First-principles data

According to PBEsol, Co₂IrAl (Immm) has a N(E) within ~0.2 eV of E_F of 1.046 states/eV per atom, a ⟨v_F⟩ of 2.284 10⁵ m/s, a spin polarisation in the vicinity of the Fermi level of -54.12 %, a highest spin moment of any atom of 1.537 μB, a direction-averaged Drude plasma frequency of 4.372 eV and a direction-averaged ρλ of 8.918 10⁻¹⁶ Ω m². At the LAK level, Sn₂PbSi (P4̄m2) (on the lattice of Sn2GeSi) shows a N(E) within ~0.2 eV of E_F of 0.033 states/eV per atom.